Simulation summary

crystal & space group & case & functional & result \\
\hline
CaIr4Si3 & P4/mmm & - & DFT (r2SCAN) & bulk elastic modulus 184 GPa \\
Zr5AuIn4 & P4/mmm & - & DFT (r2SCAN) & minimum Zr–Au interatomic distance 2.97 Å; minimum Zr–In interatomic distance 3.14 Å \\
LaZrS3 & Cmcm & - & DFT (r2SCAN) & ρλ figure of merit along the worst transport axis 198 ×10⁻¹⁶ Ω m² \\
C16H10BrNO3 & P-1 & - & r²SCAN+rVV10 & average volume of carbon atoms by Bader partitioning 9.8 Å^3; average volume of hydrogen atoms by Bader partitioning 5.8 Å^3; average volume of oxygen atoms by Bader partitioning 14.8 Å^3; average volume of nitrogen atoms by Bader partitioning 13.4 Å^3; average volume of bromine atoms by Bader partitioning 35.8 Å^3 \\
Nb4RhPt3 & P4/mmm & - & DFT (r2SCAN) & reflectivity for light of wavelength 450 nm 57 %; reflectivity for light of wavelength 550 nm 64 %; reflectivity for light of wavelength 633 nm 64 %; reflectivity for light of wavelength 650 nm 64 % \\
Tl2MnZr2Se6 & C2/m & - & r²SCAN+rVV10 & Tl 6s electron count per atom (filled states) 1.9; normalized first moment of the occupied Tl 6s projected density of states about the VBM -4.86 eV; Tl 6p electron count per atom (filled states) 0.9; Mn 3d electron count per atom (filled states) 5.3; normalized first moment of the occupied Mn 3d projected density of states about the VBM -2.98 eV; Zr 4d electron count per atom (filled states) 2.6 \\
Li(NH3)2Cl & C2/c & - & r²SCAN+rVV10 & mh* along c 1.3 mₑ; effective mass of holes normal to the (100) plane 6.2 mₑ; mh* (∥ b) 12 mₑ \\
AgZn4In & F-43m & - & DFT (r2SCAN) & bulk elastic modulus 78 GPa \\
YScMg2 & P4/mmm & - & DFT (r2SCAN) & ρλ figure of merit along the worst transport axis 15.1 ×10⁻¹⁶ Ω m²; transport spin polarization Pt -12 % \\
MnCoB2 & Pmc21 & - & DFT (r2SCAN) & Mn-3d N(EF) per eV per Mn atom 0.63; Co-3d N(EF) per eV per Co atom 0.72; B-2p N(EF) per eV per B atom 0.088 \\
Rb2LiInBr6 & Fm-3m & - & r²SCAN+rVV10 & normalized first moment of the occupied Br 4p projected density of states about the VBM -1.34 eV \\
Zr2CoIr3Si4 & P-4m2 & - & DFT (r2SCAN) & V/N 15.2 Å³ per atom \\
V3Fe4Ga & R-3m & - & DFT (r2SCAN) & Re(ε) at 633 nm 2.7; imaginary relative permittivity (2nk) at 633 nm 19 \\
Y5Rh4Au & P4/mmm & - & DFT (r2SCAN) & Y-4d N(EF) per eV per Y atom 0.40; Rh-4d N(EF) per eV per Rh atom 0.36; Au-5d N(EF) per eV per Au atom 0.087 \\
Na3Ca2WO6 & C2/m & - & hybrid DFT (HSE06) & calculated min. direct gap 1.88 eV \\
Y2CoPdAl4 & Amm2 & - & DFT (r2SCAN) & unscreened plasma frequency 3.61 eV; rms Fermi velocity ⟨v_F²⟩^(1/2) 3.87 ×10⁵ m/s; ρ0λ product 15.8 ×10⁻¹⁶ Ω m²; minimum unscreened plasma frequency 2.82 eV; ωp,max 4.42 eV; ρλ product along the best axis 11.2 ×10⁻¹⁶ Ω m² \\
Y2Pd3Si2 & C2/m & - & DFT (r2SCAN) & bulk elastic modulus 123 GPa \\
MnNiGe & P-62m & - & DFT (r2SCAN) & total magnetic moment per atom 1.18 μB/atom \\
NdOsO4 & Pna21 & 189Os Mössbauer spectrum & DFT (r2SCAN) & average isomer shift relative to a ¹⁸⁹Ir source 0.02 mm/s \\
Co6GeB2 & Immm & - & DFT (r2SCAN) & average net Bader charge per Co atom 0.12 e; average net Bader charge per Ge atom 0.04 e; average net Bader charge per B atom -0.39 e \\
BaAg4In2 & I4/mcm & - & DFT (r2SCAN) & Ba 5p electron count per atom (filled states) 6.0; mean energy of the filled barium 5p states measured from the Fermi level -14.13 eV; Ag 4d electron count per atom (filled states) 9.8; mean energy of the filled silver 4d states measured from the Fermi level -5.00 eV; In 5s electron count per atom (filled states) 1.5; mean energy of the filled indium 5s states measured from the Fermi level -5.63 eV \\
BaMgAg2In2 & P-3m1 & - & DFT (r2SCAN) & enthalpy of formation -0.34 eV/atom \\
Cu2IrS4 & Imma & - & DFT (r2SCAN) & CIE L* 62; CIELAB a* 0.00; CIELAB yellow-blue coordinate b* -4; C*ab 4 \\
La2MgIr3As4 & P-4m2 & - & DFT (r2SCAN) & unscreened plasma frequency 3.93 eV; rms Fermi velocity ⟨v_F²⟩^(1/2) 5.90 ×10⁵ m/s; ρ0λ product 19.5 ×10⁻¹⁶ Ω m²; minimum unscreened plasma frequency 3.05 eV; ωp,max 4.31 eV; ρλ product along the best axis 16.7 ×10⁻¹⁶ Ω m² \\